Simulation summary

Mg₁₆Cr₃S₁₉ [R3, no. 146], temperature: 300; Boltzmann equation in the hybrid HSE06; mean width of the phonons, as a share of their frequency, in HSE06 at 300 K 1.8 %
ordered Sn₀.₁₂₅Ge₀.₂₅Si₀.₆₂₅ [R3̄m, no. 166], temperature: 300; Boltzmann equation in the hybrid HSE06; mean width of the phonons, as a share of their frequency, in HSE06 at 300 K 0.3 %; share of the lattice thermal conductivity that is tunnelling between modes at 300 K by the Boltzmann equation in HSE06 0.84 %
trizinc diarsenide [P1̄, no. 2], temperature: 300; Boltzmann equation in the hybrid HSE06; mean width of the phonons, as a share of their frequency, in HSE06 at 300 K 11.5 %
Ba₂Sc₂SnS₆ [P1̄, no. 2], temperature: 300; Boltzmann equation in the hybrid HSE06; mean width of the phonons, as a share of their frequency, in HSE06 at 300 K 9.2 %
Cs₄Cu₂Cd₅S₈ [C2, no. 5]; Boltzmann equation in the hybrid HSE06; mean width of the phonons, as a share of their frequency, in HSE06 at 300 K 9.3 %
yttrium tungstate [C2/c, no. 15], temperature: 300; Boltzmann equation in the hybrid HSE06; mean width of the phonons, as a share of their frequency, in HSE06 at 300 K 2.8 %; share of the lattice thermal conductivity that is tunnelling between modes at 300 K by the Boltzmann equation in HSE06 24.52 %
SrFe₂O₄ [P2₁, no. 4], temperature: 300; Boltzmann equation in the hybrid HSE06; mean width of the phonons, as a share of their frequency, in HSE06 at 300 K 3.5 %; share of the lattice thermal conductivity that is tunnelling between modes in HSE06 at 300 K 28 %
Ga₂Ti₂O₇ [I4/m, no. 87], temperature: 300; Boltzmann equation in the hybrid HSE06; mean width of the phonons, as a share of their frequency, in HSE06 at 300 K 19.5 %
RbCrVO3F3 [P21/m], temperature: 300; Boltzmann equation in the hybrid HSE06; mean width of the phonons, as a share of their frequency, in HSE06 at 300 K 3.8 %; share of the lattice thermal conductivity that is tunnelling between modes in HSE06 at 300 K 44 %
Bi2Ti2O7 [Ima2]; Boltzmann equation in the hybrid HSE06; mean width of the phonons, as a share of their frequency, in HSE06 at 300 K 11.3 %
NiGeO3 [R-3]; Boltzmann equation in the hybrid HSE06; mean width of the phonons, as a share of their frequency, in HSE06 at 300 K 1.3 %
KTl₂Pt₂Ir₃Te₁₀ [C2/m, no. 12], temperature: 300; Boltzmann equation in the hybrid HSE06; mean width of the phonons, as a share of their frequency, in HSE06 at 300 K 5.0 %; share of the lattice thermal conductivity that is tunnelling between modes in HSE06 at 300 K 30 %
CuZnF₄ [C2/m, no. 12], temperature: 300; Boltzmann equation in the hybrid HSE06; mean width of the phonons, as a share of their frequency, in HSE06 at 300 K 3.7 %; share of the lattice thermal conductivity that is tunnelling between modes at 300 K by the Boltzmann equation in HSE06 7.60 %
Cu₃TiTa₃O₁₁ [R3̄c, no. 167], temperature: 300; Boltzmann equation in the hybrid HSE06; mean width of the phonons, as a share of their frequency, in HSE06 at 300 K 15.3 %